An In atom (neighbours O at 2.07, 2.10, 2.18, 2.20 and 2.21 Å; nearest metal Zn at 2.98 Å; 4.49 Å from the defect) at an O vacancy (charge +1; the missing O was bonded to 1 In, 1 Ga and 2 Zn; nearest metals Ga at 1.8 Å, Zn at 1.9 Å, In at 2.5 Å, Zn at 2.8 Å and Ga at 3.6 Å) in a-InGaZnO4 model prepared by cooling at 3 K/ps was studied in LAK on r2SCAN geometries (remark: not checked against measurements; a learned potential made the glass; it may ionize in a larger cell; the isotropic part lacks core polarization; this form is never the stable one in HSE06), where its A_iso(¹¹⁵In) equals 137 MHz, its ¹¹⁵In hyperfine interaction along the principal axis of weakest coupling equals 134 MHz, its middle eigenvalue of the In-115 hyperfine matrix (ordered by magnitude) equals 134 MHz and its principal ¹¹⁵In hyperfine coupling constant of greatest magnitude equals 143 MHz.
Within HSE06 on r2SCAN geometries, an In atom (neighbours O at 2.09, 2.11, 2.12, 2.15 and 2.17 Å; nearest metal In at 3.13 Å; 4.98 Å from the defect) at an O vacancy (charge +1; the missing O was bonded to 1 In and 2 Zn; nearest metals Zn at 1.8 Å, In at 2.0 Å, Zn at 2.3 Å, In at 3.1 Å and In at 3.6 Å) in amorphous In-Zn oxide (In:Zn = 5:1) (remark: not checked against measurements; a learned potential made the glass; it may ionize in a larger cell; this method's Ga and In couplings were 30 to 70% too small in two measured radicals; the isotropic part lacks core polarization; this form is never the stable one in HSE06) is found to have an A_iso(¹¹⁵In) of 66.7 MHz, a ¹¹⁵In hyperfine interaction along the principal axis of weakest coupling of 63.9 MHz, a middle eigenvalue of the In-115 hyperfine matrix (ordered by magnitude) of 64.3 MHz and a principal ¹¹⁵In hyperfine coupling constant of greatest magnitude of 71.9 MHz.
An In atom (neighbours O at 2.09, 2.09, 2.10 and 2.14 Å; nearest metal In at 3.01 Å; 2.12 Å from the defect) at an O vacancy (charge +1; the missing O was bonded to 4 In; nearest metals In at 1.9 Å, In at 2.1 Å, In at 2.1 Å, In at 2.5 Å and Zn at 3.2 Å) in non-crystalline In–Ga–Zn oxide with [In]:[Ga]:[Zn] = 5:1:3 was studied in r²SCAN (remark: not checked against measurements; a learned potential made the glass; the structure isn't a minimum in HSE06; it may ionize in a larger cell; this method's Ga and In couplings were 30 to 70% too small in two measured radicals; the isotropic part lacks core polarization; this form is never the stable one in HSE06), where its A_iso(¹¹⁵In) equals 572 MHz, its ¹¹⁵In hyperfine interaction along the principal axis of weakest coupling equals 540 MHz, its middle eigenvalue of the In-115 hyperfine matrix (ordered by magnitude) equals 542 MHz and its principal ¹¹⁵In hyperfine coupling constant of greatest magnitude equals 634 MHz.
Within r²SCAN, an In atom (neighbours O at 2.13, 2.19, 2.22, 2.23, 2.23 and 2.29 Å; nearest metal Ga at 3.09 Å; 4.83 Å from the defect) at an O vacancy (charge +1; the missing O was bonded to 1 In and 2 Ga; nearest metals Ga at 1.7 Å, Ga at 1.7 Å, In at 2.6 Å, In at 3.6 Å and In at 3.9 Å) in amorphous In-Ga oxide (In:Ga = 1:1) (remark: not checked against measurements; a learned potential made the glass; this method's Ga and In couplings were 30 to 70% too small in two measured radicals; the isotropic part lacks core polarization; this form is never the stable one in HSE06) is found to have an A_iso(¹¹⁵In) of 65.2 MHz, a ¹¹⁵In hyperfine interaction along the principal axis of weakest coupling of 63.3 MHz, a middle eigenvalue of the In-115 hyperfine matrix (ordered by magnitude) of 63.8 MHz and a principal ¹¹⁵In hyperfine coupling constant of greatest magnitude of 68.5 MHz.
An In atom (neighbours O at 2.08, 2.11, 2.19, 2.20, 2.34 and 2.35 Å; nearest metal In at 3.12 Å; 6.65 Å from the defect) at an O vacancy holding one H (charge 0; as H on metal; the missing O was bonded to 4 In; nearest metals In at 2.0 Å, In at 2.2 Å, In at 2.2 Å, In at 2.7 Å and Zn at 3.6 Å) in a-InZnO (In:Zn = 2:1) was studied in r²SCAN (remark: not checked against measurements; a learned potential made the glass; it may ionize in a larger cell; this method's Ga and In couplings were 30 to 70% too small in two measured radicals; the isotropic part lacks core polarization; this form is never the stable one in HSE06), where its A_iso(¹¹⁵In) equals 105 MHz, its ¹¹⁵In hyperfine interaction along the principal axis of weakest coupling equals 102 MHz, its middle eigenvalue of the In-115 hyperfine matrix (ordered by magnitude) equals 103 MHz and its principal ¹¹⁵In hyperfine coupling constant of greatest magnitude equals 109 MHz.
An In atom (neighbours O at 2.12, 2.15, 2.23, 2.23, 2.24 and 2.33 Å; nearest metal Zn at 2.89 Å; 4.93 Å from the defect) at an O vacancy (charge +1; the missing O was bonded to 1 In, 1 Ga and 1 Zn; nearest metals Ga at 1.6 Å, In at 2.3 Å, Zn at 2.6 Å, Ga at 3.4 Å and Zn at 3.5 Å) in non-crystalline In–Ga–Zn oxide with [In]:[Ga]:[Zn] = 2:1:1 was studied in HSE06 on r2SCAN geometries (remark: not checked against measurements; a learned potential made the glass; this method's Ga and In couplings were 30 to 70% too small in two measured radicals; the isotropic part lacks core polarization; this form is never the stable one in HSE06), where its A_iso(¹¹⁵In) equals 56.3 MHz, its ¹¹⁵In hyperfine interaction along the principal axis of weakest coupling equals 54.3 MHz, its middle eigenvalue of the In-115 hyperfine matrix (ordered by magnitude) equals 54.6 MHz and its principal ¹¹⁵In hyperfine coupling constant of greatest magnitude equals 60.0 MHz.
Within HSE06 on r2SCAN geometries, an In atom (neighbours O at 2.07, 2.10, 2.14 and 2.22 Å; nearest metal Zn at 3.23 Å; 2.11 Å from the defect) at an O vacancy (charge +1; the missing O was bonded to 2 In and 1 Ga; nearest metals Ga at 1.7 Å, In at 2.1 Å, In at 2.4 Å, Ga at 3.4 Å and Zn at 3.5 Å) in non-crystalline In–Ga–Zn oxide with [In]:[Ga]:[Zn] = 3:1:2 (remark: not checked against measurements; a learned potential made the glass; this method's Ga and In couplings were 30 to 70% too small in two measured radicals; the isotropic part lacks core polarization; this form is never the stable one in HSE06) is found to have an A_iso(¹¹⁵In) of 917 MHz, a ¹¹⁵In hyperfine interaction along the principal axis of weakest coupling of 888 MHz, a middle eigenvalue of the In-115 hyperfine matrix (ordered by magnitude) of 891 MHz and a principal ¹¹⁵In hyperfine coupling constant of greatest magnitude of 972 MHz.
Within r²SCAN, an In atom (neighbours O at 2.13, 2.15, 2.16, 2.17, 2.18 and 2.42 Å; nearest metal Ga at 2.86 Å; 5.12 Å from the defect) at an O vacancy holding one H (charge 0; as H on metal; the missing O was bonded to 1 Ga and 3 Zn; nearest metals Zn at 1.7 Å, Ga at 1.8 Å, Zn at 2.0 Å, In at 3.2 Å and Ga at 3.5 Å) in non-crystalline In–Ga–Zn oxide with [In]:[Ga]:[Zn] = 3:2:1 (remark: not checked against measurements; a learned potential made the glass; this method's Ga and In couplings were 30 to 70% too small in two measured radicals; the isotropic part lacks core polarization; this form is never the stable one in HSE06) is found to have an A_iso(¹¹⁵In) of 47.2 MHz, a ¹¹⁵In hyperfine interaction along the principal axis of weakest coupling of 43.4 MHz, a middle eigenvalue of the In-115 hyperfine matrix (ordered by magnitude) of 43.8 MHz and a principal ¹¹⁵In hyperfine coupling constant of greatest magnitude of 54.3 MHz.